DFT results

Formula	System	Theory	Minimum Ni-Al distance [Å]	Dilation normal to the GB plane relative to the clean GB [Å]
Ni substituting for Al at the Σ5 (310)[001] symmetric tilt grain boundary in L12 Al3Sc	0.95 solute atoms per nm²	r²SCAN	2.42	-0.07